Computed values

| Crystal | Symmetry | Case | Functional | Result |
|---|---|---|---|---|
| Hf₂VPt (110) | No. 123 | thickness t = 9.2 Å | DFT (r2SCAN) | electronic density of states near the Fermi level (within about 0.2 eV) 0.674 states/eV per atom; spin polarization near E_F -31.68 %; largest atomic spin magnetic moment 2.315 μ_B |
| ScOsGe (10-10) | No. 189 | thickness t = 18.0 Å | r2SCAN+SOC | electronic density of states near the Fermi level (within about 0.2 eV) 0.334 states/eV per atom |
| Ag₂TcI₆ | No. 148 | 2D sheet, 1 ML | hybrid DFT (HSE06) | electronic density of states near the Fermi level (within about 0.2 eV) 0.934 states/eV per atom |
| Ag₄Si | No. 114 | - | DFT (r2SCAN) | electronic density of states near the Fermi level (within about 0.2 eV) 0.085 states/eV per atom |